Computed values

r2SCAN + transition-state theory with a kT/h prefactor run on Si dangling bond bonded to two C atoms and one N atom near the interface between nitrided SiO2 and 4H-SiC(11-20), 0.6 Å into the 4H-SiC from interface 1, total charge 0, reaction: Si-H → H in one of that atom's back bonds (remark: one path at one site in one model; the bonds that change differ from those named; the same calculation in HSE06 missed its lab check) finished: order of magnitude, log10(k/s⁻¹), of the forward rate with zero-point vibrational energy correction at 125 °C = -26.4, order of magnitude, log10(k/s⁻¹), of the forward rate with zero-point vibrational energy correction at 400 °C = -10.1, zero-point-corrected log10 of the reverse reaction rate in s⁻¹ at 125 °C = 7.4, zero-point-corrected log10 of the reverse reaction rate in s⁻¹ at 400 °C = 9.9